Calculated properties

formula  symmetry  system  functional  remark  result
Hf2SSe5Ta  P3m1  neutral Se vacancy (site 5 of 5), 36-atom cell, from the pure elements  optB88-vdW  doubtful: it includes the strain energy of another functional's geometry  energy of formation 3.71 eV
Al4SeTe3Zr4  I4mm  -  r²SCAN  -  ΔE_f -0.31 eV/atom
Ni5Sc4Sr(110)  P4/mmm  4.5 Å film  HSE12  -  computed energy band gap 0.00 eV
GeNiPd  P4/nmm  neutral Ge-on-Ni antisite, 24-atom cell  r²SCAN+rVV10  -  average DOS within approximately ±0.4 eV of the Fermi level 0.426 states/eV per atom
CdMgS2  Cm  -  GGA-PBEsol  -  atomic volume 23.6 Å³/atom
CaPdNi2  R-3m  -  HSE  -  average DOS within approximately ±0.4 eV of the Fermi level 0.300 states/eV per atom; near-E_F spin polarization -29.72 %; highest spin moment of any atom 0.714 μ_B
BrF6HgP  P1  -  HSE06+D3  -  lattice constant a 4.609 angstrom; lattice parameter b 5.394 angstrom; lattice parameter c 5.961 angstrom; volumetric mass density 4.840 g/cm³; avg. NN distance r_NN 1.810 angstrom; average spacing between adjacent layers 5.956 angstrom
Hf2N3Sc(10-10)  P-3m1  13.7 Å film  SOGGA  -  work function 4.06 eV
Al4GaIn2P7  Imm2  neutral In vacancy, 28-atom cell  r²SCAN  doubtful: the moment doesn't fit the electron count, so bands are partly filled on this k-mesh  total spin moment per cell 1.221 μ_B; highest spin moment of any atom 0.442 μ_B
MgHgZn2S4  R3m  (11-20) surface, 7.8 Å film  LDA  -  computed energy band gap 2.08 eV
Ca6O8Ru  I4/mmm  neutral O vacancy (5-fold site), 30-atom cell  HSE  doubtful: the average over energy may be far from the value at the Fermi level itself, and can even change the other way  average DOS within approximately ±0.4 eV of the Fermi level 0.025 states/eV per atom; near-E_F spin polarization -99.68 %
BaMgGa  P4/nmm  Cd substituting for Ga, 1 in 8  GGA-PBEsol  -  energy of substitution 0.27 eV
AlAs3BGa(100)  Imm2  3.8 Å film  HISS  -  computed smallest direct gap 2.342 eV
TaNbNi2Al4  Cm  -  r²SCAN  -  average DOS within approximately ±0.4 eV of the Fermi level 0.711 states/eV per atom
Ti2CoNi2Si4  P3m1  (11-20) surface, 7.7 Å film  BEEF-vdW  -  work function 4.56 eV
Al5CuMn4(110)  P4/mmm  7.8 Å film  GGA-PBEsol  -  average DOS within approximately ±0.2 eV of the Fermi level 0.638 states/eV per atom; near-E_F spin polarization -0.90 %; highest spin moment of any atom 2.745 μ_B
AgAl3Ge2La3(10-10)  P-62m  12.6 Å film  HSE03  -  work function 2.41 eV
C2CsN5  C2/c  -  r²SCAN  doubtful  m_e* 5.14 mₑ
Co2Ni3Cu2  I4mm  neutral Cu vacancy (next to 8 Cu and 4 Ni), 35-atom cell  r²SCAN  -  mean outward displacement of first-shell atoms from the defect site -0.031 angstrom; largest displacement of a host atom 0.052 angstrom
layered perovskite O4Sr2Ti  -  Er-for-Sr substitution, 1 in 10  r²SCAN  doubtful  total spin moment per cell 2.625 μ_B; highest spin moment of any atom 2.784 μ_B
CoInIrSc  F-43m  -  LDA  -  average DOS within approximately ±0.2 eV of the Fermi level 0.419 states/eV per atom; average Fermi velocity 2.995 10⁵ m/s
Fe2NiPt(10-10)  R-3m  5.3 Å film  PET-OMat-S (machine-learned potential)  -  surface energy γ 2.09 J/m²
ScNi2In  Fm-3m  Lu substituting for Sc, 1 in 8  r²SCAN+SOC  -  average DOS within approximately ±0.4 eV of the Fermi level 0.653 states/eV per atom
Ba2O6PbSc  Fm-3m  neutral C interstitial, 30-atom cell  HSEsol  doubtful: the average over energy may be far from the value at the Fermi level itself, and can even change the other way  average DOS within approximately ±0.4 eV of the Fermi level 0.088 states/eV per atom